DFT results

amorphous SiO2 with 4.1 OH per nm², reaction O-H* + Hf(OiPr)4 → O-Hf(OiPr)3* + iPrOH (Hf(OiPr)4 = tetraisopropoxohafnium) at a full inhibitor layer of bis(dimethylamino)dimethylsilane (bound by SiMe2(NMe2)2 + H* → SiC4H12N* + C2H7N; 2.1 per nm²), less one molecule per cell,, 1.45 nm² cell, gas at 10 Pa / transition-state theory on r2SCAN+rVV10 (remark: not checked against measurements; an unconfirmed saddle; crowded by its periodic images; one patch of a glass that a learned potential made; the reference layer relaxed to a lower form; the slab has a lower form; with estimated vibrations) / k_B T² d ln k/dT for the reaction from the adsorbed state at 250 °C 0.07 eV / log₁₀ of the Arrhenius prefactor for the surface reaction starting from the adsorbed state, in s⁻¹, at 250 °C 11.5 / log10 of the first-order rate constant for reaction of the adsorbed species, in s⁻¹, at 250 °C 10.8
ZrAl3-type Pd3Tl, r2SCAN lattice parameters and atomic positions / LAK / Fermi velocity averaged over the Fermi surface 6.08 ×10⁵ m/s